crystal	symmetry	case	functional	remark	result	experiment
Nb8Pt	I4/mmm	-	HSE06	-	computed band gap 0.00 eV	-
Fr3Bi	-	(110) film, about 10 Å thick, with Na for the outermost Fr	HISS	-	computed band gap 0.00 eV	-
CaF₂ (calcium fluoride)	Fm3̄m	(311)-oriented surface, thickness t = 4.9 Å	LDA	doubtful: it includes the strain energy of another functional's geometry	surface energy 1.14 J/m2	CaF2 (fluorite, Fm-3m): surface energy = 0.45 J/m² (controlled cleavage)
CsHgBrI₂	P2₁/m	-	HISS	doubtful	hole mass (harmonic mean over directions) 0.970 m_e	-
Sn₄S₅ (tin sulfide)	I4/m	-	MACE-MPA-0 (machine-learned potential)	-	elastic constant C44 12.89 GPa; Poisson's ratio (Hill average) 0.337; longitudinal speed of sound in a polycrystal 3.997 km/s; transverse speed of sound in a polycrystal 1.984 km/s; elastic Debye temperature 227.2 K	-
Ti4Ta4W3	C2/m	(100) surface, 14.4 Å film	r2SCAN	-	density of states within about 0.2 eV of the Fermi level 1.198 states/eV per atom	-
ZnAl₂O₄ spinel	-	Hf_Al center, 1-in-16 replacement	r2SCAN	doubtful	substitution energy 2.67 eV	-
SrAuAg	P-6m2	-	r2SCAN	-	density of states within about 0.2 eV of the Fermi level 0.311 states/eV per atom; mean Fermi velocity 8.204 10⁵ m/s	-
MgCoZn₁₁ intermetallic	P1̄	-	r2SCAN	-	lattice constant a 5.021 Å; lattice constant b 6.479 Å; lattice constant c 6.656 Å	-
In2Ga3P4As	Imm2	(100) surface, 8.0 Å film	HISS	-	ionization energy 5.82 eV	-
LaZrSbO₆	P312	N_O center, 5.56% N-doped	r2SCAN	-	net spin moment of the cell 1 μB; largest spin moment on one atom 0.722 μB	-
Cs₂AgCl (cesium silver chloride)	Cmcm	neutral V_Cl center, 40 atoms per supercell	LDA	doubtful	net spin moment of the cell 0.004 μB; largest spin moment on one atom 0.001 μB	-
La₂CuGa₄Al₃ intermetallic	P4̄m2	neutral V_La center, 30 atoms per supercell	r²SCAN+rVV10	doubtful: the average over energy may be far from the value at the Fermi level itself, and can even change the other way	density of states within about 0.4 eV of the Fermi level 0.298 states/eV per atom	-
Ni5GeSi	P4/mmm	neutral Si-on-Ge antisite, 28-atom cell, from the pure elements	mBEEF	doubtful: it includes the strain energy of another functional's geometry	defect formation energy -0.38 eV	-
filled skutterudite YRu₄P₁₂	-	Cl_P center, 1-in-24 replacement	r²SCAN+SOC	-	density of states within about 0.4 eV of the Fermi level 0.106 states/eV per atom	-
La₂CuZn₄Al₃ intermetallic	P4̄m2	neutral Cu_Al center (5-fold site), 30-atom cell, chemical potentials of the pure elements	MACE-MPA-0 (machine-learned potential)	-	defect formation energy 0.52 eV	-